DFT results

formula; symmetry; functional; bulk modulus [GPa]
LaBi6O4(PO4)4; P-1; r2SCAN; 71
Hf2MnCo6; No. 69; r2SCAN; 170
MgV2O2F6; No. 1; r2SCAN+U; 37
Ti2PdPtAl2; No. 187; r2SCAN; 158
MnSO3·3H2O; No. 19; r2SCAN+U+rVV10; 48
MgZrPd2Al2; No. 164; r2SCAN; 119
BaRuGa3; Pm-3m; r2SCAN; 82
Mg4Ni; No. 87; r2SCAN; 51
DyCr2Si2; No. 139; r2SCAN; 103
Fe2VS4; Cm; r2SCAN; 74
Ba2Zn2SnGe; No. 187; r2SCAN; 42
DyPdPb; P-62m; r2SCAN; 94
HfVO4; No. 109; r2SCAN+U; 177
thulium(III) sulfide; No. 206; r2SCAN; 74
YSnBi; No. 63; r2SCAN+rVV10; 63
LaAg4In2; No. 139; r2SCAN; 80
CaAuAl6; No. 123; r2SCAN; 80
PdGeTe4; No. 10; r2SCAN+rVV10; 65
Sc4CoGa12; No. 229; r2SCAN; 96
Ca5Cu2In; No. 140; r2SCAN; 33
Sc2Ni6C; No. 123; r2SCAN; 175
Sc4RuCu2Ga; R-3m; r2SCAN; 105
C8H9NO2S; No. 2; r2SCAN+rVV10; 18
potassium persulfate; No. 2; r2SCAN; 22
Sc2VGaC; P4/mmm; r2SCAN; 119
BaAg2Al2; No. 139; r2SCAN; 49
K4Eu2UGe4O16; No. 2; r2SCAN; 66
MnPt6In; No. 123; r2SCAN; 222
CoCrV4O12; No. 1; r2SCAN+U; 72
YRu2Zn2B; No. 123; r2SCAN; 154
C10H11NO3S; P-1; r2SCAN+rVV10; 14
Sn2Ta2O7; Fd-3m; r2SCAN; 166